Computed values

Formula & Space group & Case & Method & Remark & Result \\
\hline
(100)-oriented MgO with a clean surface & - & ligand transfer O* + TaF5 → O-TaF4* + F*, which hands F to a top Mg atom (originally bonded to 5 O), 1.41 nm² slab cell & r2SCAN+rVV10 & the saddle may be that of another motion & Bader charge of the reacting Mg atom at the transition state 1.76 e; Bader charge of the reacting O atom at the transition state -1.49 e; Bader charge of the reacting Ta atom at the transition state 3.14 e; Bader charge of the reacting F atom at the transition state -0.91 e \\
dangling-bond center P2O≡In• near the interface between Al2O3 and an In-terminated InP(001) substrate & - & 0.4 Å into the InP from interface 2, the lower cation-terminated (001) face of InP against Al2O3, total charge +1, reaction: In-H + H in a bond of the channel → bare In + H2 & r2SCAN + transition-state theory with a kT/h prefactor & one path at one site in one model; the bonds that change differ from those named; the reactants have a lower arrangement; not checked against measurements & log10 of the zero-point-corrected forward rate per second (at 125 °C) 5.7; log10 of the zero-point-corrected forward rate per second (at 400 °C) 8.9 \\
tantalum nitride & P-6m2, hexagonal & interstitial Li (Li_i) & PBEsol on r2SCAN geometries & not checked against measurements; a structure wasn't relaxed in its final electronic state & solution energy (against bulk Li) 3.07 eV \\
dissociation of adsorbed CH3OH into adsorbed CH3 and adsorbed OH on Ru(0001) bearing 0.6 p-cymene molecules per nm² & - & 1.59 nm² cell, cymene: p-cymene & r2SCAN+rVV10//rev-vdW-DF2 & the same calculation in rev-vdW-DF2 missed its lab check on clean surfaces' barriers & activation barrier from the adsorbed reactant 1.83 eV; reverse activation barrier from the separately adsorbed products 2.82 eV; energy of the transition state relative to the gas-phase reactant 0.99 eV \\
In-Ga-O in the amorphous phase (In:Ga at. ratio 1:5) & - & Ga atom (bonded to 5 O; 3.75 Å from the defect) at an O vacancy holding one H (charge -1; as H on metal; the missing O was bonded to 3 Ga; nearest metals Ga at 1.4 Å, Ga at 1.9 Å, Ga at 2.0 Å, Ga at 3.2 Å and Ga at 3.5 Å) & r2SCAN & not checked against measurements; a learned potential made the glass; metals trap two of the electrons, and in HSE06 such forms are almost never as stable as charge +1; without the cell's charged background, about 0.2 eV higher per unit of positive charge; with the core hole its sign may differ & initial-state Ga 1s binding-energy shift (relative to its element's mean in the defect-free film) 0.31 eV; initial-state Ga 1s binding-energy shift (relative to the same atom without the defect) 0.06 eV \\
Au & Fm-3m & Sc migration by the vacancy mechanism, on Au's site, paired with a vacancy of Au & optB86b-vdW on r2SCAN geometries & the same calculation in r2SCAN missed its lab check on differences between solutes & activation energy of diffusion with equilibrium vacancies 1.55 eV; activation energy of diffusion at a fixed vacancy concentration 0.94 eV \\
SiO2/Si(110) interface with a nearby oxygen vacancy & - & 5.0 Å into the amorphous SiO2 from interface 1, total charge 0, reaction: Si-Si + a free H atom → Si• + H-Si, or a bridge of H & LC-ωPBE & one path at one site in one model; not checked against measurements & forward barrier 1.50 eV; reverse barrier 3.11 eV; reaction energy (final less initial state) -1.61 eV \\
MgZn7Se8 & F-43m, cubic & interstitial F (F_i), ordered phase of the alloy & DD-RSH-CAM & a lower state may be missing; this method missed its lab check & transition level above valence band (+1/-1) 0.86 eV; transition level below conduction band (+1/-1) 2.34 eV \\